Computed values

Task: estimate the r2SCAN result for Y2AuO2 (yttrium gold oxide) (I4/mmm).
Answer: Y 4d projected DOS at the Fermi level (states/eV per Y atom) 0.23, Au 5d projected DOS at the Fermi level (states/eV per Au atom) 0.027 and O 2p projected DOS at the Fermi level (states/eV per O atom) 0.018

Q: What does r2SCAN give for ScZr2Al (Cmcm)?
A: The Sc 3d projected DOS at the Fermi level (states/eV per Sc atom) is 0.94, the Zr 4d projected DOS at the Fermi level (states/eV per Zr atom) is 1.31 and the Al 3p projected DOS at the Fermi level (states/eV per Al atom) is 0.25.

Task: estimate the r2SCAN result for Ba4AgIn intermetallic (P4/mmm).
Answer: Ba 5d projected DOS at the Fermi level (states/eV per Ba atom) 0.73, Ag 4d projected DOS at the Fermi level (states/eV per Ag atom) 0.028, In 5s projected DOS at the Fermi level (states/eV per In atom) 0.035 and In 5p projected DOS at the Fermi level (states/eV per In atom) 0.72

Q: What does r2SCAN give for Zr4FePt intermetallic (I422)?
A: The Zr 4d projected DOS at the Fermi level (states/eV per Zr atom) is 1.04, the Fe 3d projected DOS at the Fermi level (states/eV per Fe atom) is 0.71 and the Pt 5d projected DOS at the Fermi level (states/eV per Pt atom) is 0.15.

Q: What does r2SCAN give for Hf6ZnAs2 (hafnium zinc arsenide) (P-62m)?
A: The Hf 5d projected DOS at the Fermi level (states/eV per Hf atom) is 0.49, the Zn 3d projected DOS at the Fermi level (states/eV per Zn atom) is 0.024, the As 4s projected DOS at the Fermi level (states/eV per As atom) is 0.005 and the As 4p projected DOS at the Fermi level (states/eV per As atom) is 0.053.

Q: What does r²SCAN+U give for NaGa2UI8 (sodium gallium uranium iodide) (P2/m)?
A: The Ga 4s projected DOS at the Fermi level (states/eV per Ga atom) is 0.92, the Ga 4p projected DOS at the Fermi level (states/eV per Ga atom) is 0.062, the U 6d projected DOS at the Fermi level (states/eV per U atom) is 0.14, the U 5f projected DOS at the Fermi level (states/eV per U atom) is 0.64 and the I 5p projected DOS at the Fermi level (states/eV per I atom) is 0.39.

Task: estimate the r2SCAN result for TiVPtZn intermetallic (F-43m).
Answer: Ti 3d projected DOS at the Fermi level (states/eV per Ti atom) 0.044, V 3d projected DOS at the Fermi level (states/eV per V atom) 0.009, Pt 5d projected DOS at the Fermi level (states/eV per Pt atom) 0.023 and Zn 3d projected DOS at the Fermi level (states/eV per Zn atom) 0.00

Task: estimate the r2SCAN result for FeCuGe4 (iron copper germanide) (I4/mcm).
Answer: Fe 3d projected DOS at the Fermi level (states/eV per Fe atom) 1.00, Cu 3d projected DOS at the Fermi level (states/eV per Cu atom) 0.18, Ge 4s projected DOS at the Fermi level (states/eV per Ge atom) 0.052 and Ge 4p projected DOS at the Fermi level (states/eV per Ge atom) 0.18

Q: What does r2SCAN give for Zr4N3 (zirconium nitride) (C2/m)?
A: The Zr 4d projected DOS at the Fermi level (states/eV per Zr atom) is 0.52 and the N 2p projected DOS at the Fermi level (states/eV per N atom) is 0.086.

Task: estimate the r2SCAN result for Ba6CuIn2N (barium copper indium nitride) (C2/m).
Answer: Ba 5d projected DOS at the Fermi level (states/eV per Ba atom) 0.43, Cu 3d projected DOS at the Fermi level (states/eV per Cu atom) 0.024, In 5s projected DOS at the Fermi level (states/eV per In atom) 0.018, In 5p projected DOS at the Fermi level (states/eV per In atom) 1.32 and N 2p projected DOS at the Fermi level (states/eV per N atom) 0.071

Q: What does r2SCAN give for Ti3B2 (titanium boride) (P4/mbm)?
A: The Ti 3d projected DOS at the Fermi level (states/eV per Ti atom) is 0.72 and the B 2p projected DOS at the Fermi level (states/eV per B atom) is 0.13.

Q: What does r2SCAN give for ordered Sc3GeSe0.5S1.5 (C2/m)?
A: The Sc 3d projected DOS at the Fermi level (states/eV per Sc atom) is 0.49, the Ge 4s projected DOS at the Fermi level (states/eV per Ge atom) is 0.002, the Ge 4p projected DOS at the Fermi level (states/eV per Ge atom) is 0.11, the Se 4p projected DOS at the Fermi level (states/eV per Se atom) is 0.063 and the S 3p projected DOS at the Fermi level (states/eV per S atom) is 0.045.

Q: What does r2SCAN give for La2MnRh4Sb3 (lanthanum manganese rhodium antimonide) (P-4m2)?
A: The La 5d projected DOS at the Fermi level (states/eV per La atom) is 0.57, the La 4f projected DOS at the Fermi level (states/eV per La atom) is 0.066, the Mn 3d projected DOS at the Fermi level (states/eV per Mn atom) is 0.24, the Rh 4d projected DOS at the Fermi level (states/eV per Rh atom) is 0.50, the Sb 5s projected DOS at the Fermi level (states/eV per Sb atom) is 0.016 and the Sb 5p projected DOS at the Fermi level (states/eV per Sb atom) is 0.28.

Q: What does r2SCAN give for Gd3Os4Ge13 (gadolinium osmium germanide) (Pm-3n)?
A: The Gd 5d projected DOS at the Fermi level (states/eV per Gd atom) is 0.30, the Gd 4f projected DOS at the Fermi level (states/eV per Gd atom) is 0.059, the Os 5d projected DOS at the Fermi level (states/eV per Os atom) is 0.50, the Ge 4s projected DOS at the Fermi level (states/eV per Ge atom) is 0.029 and the Ge 4p projected DOS at the Fermi level (states/eV per Ge atom) is 0.26.

Task: estimate the r2SCAN result for Nb2FeB2 (niobium iron boride) (Cmmm).
Answer: Nb 4d projected DOS at the Fermi level (states/eV per Nb atom) 0.35, Fe 3d projected DOS at the Fermi level (states/eV per Fe atom) 0.73 and B 2p projected DOS at the Fermi level (states/eV per B atom) 0.051

Task: estimate the r2SCAN result for Cu3Ag (Pmma).
Answer: Cu 3d projected DOS at the Fermi level (states/eV per Cu atom) 0.088 and Ag 4d projected DOS at the Fermi level (states/eV per Ag atom) 0.052